Calculated properties

La3Bi3O11 (space group Pn-3) / r2SCAN / D_calc: 7.96 g cm⁻³ / energy above the lowest-energy combination of other phases: 92 meV atom⁻¹ / cohesive energy: 5.13 eV/atom / total DOS at the Fermi energy: 0.23 per eV per atom